| Formula | Case | Method | ECN of Mg | Average bond length of Mg [Å] | ECN of N | Average bond length of N [Å] |
|---|---|---|---|---|---|---|
| layered hexagonal Al0.67Sc0.33N co-doped with 4.17 cat% Mg and 4.17 cat% Ti, held flat | σ = 0, single SQS configuration, Al28Sc16Ti2Mg2N48 | r²SCAN+rVV10 | 4.7 | 2.115 | 4.6 | 2.022 |